DFT results

An added Ti atom in Ti5Si3 (P63/mcm) (having taken the site of one Si, which it pushed off) was studied in r2SCAN + dilute-defect thermodynamics (remark: not checked against measurements), where its effective E_f of the defect in stoichiometric material at low T equals 2.78 eV.